Computed values

Within r2SCAN meta-GGA, Ba3 Hf1 O9 Sc2 (space group P-3m1) is found to have an average net Bader charge per Ba atom of 1.58 e, an average net Bader charge per Sc atom of 2.09 e, an average net Bader charge per Hf atom of 2.66 e and an average net Bader charge per O atom of -1.29 e.
Bi5 O12 V2 (space group C2) was studied in r²SCAN+U shifted to the HSE06 gap, where its refractive index in the long-wavelength limit equals 2.54, its ε∞ equals 6.43, its index of refraction at 589 nm equals 2.73, its Δn (long-wavelength limit) equals 0.211, its birefringence at a wavelength of 589 nm equals 0.260 and its direct optical absorption onset E_onset at 1 μm⁻¹ equals 2.59 eV.
Co1 Zn5 Zr1 (space group P4/mmm) was studied in r2SCAN meta-GGA, where its bulk elastic modulus equals 102 GPa.
Within r2SCAN meta-GGA, Al6 La4 O15 (space group C2/c) is found to have a conduction-band effective mass along the bc-plane normal of 0.57 m₀, an electron effective mass along [010] of 0.60 m₀ and an electron effective mass along [001] of 0.74 m₀.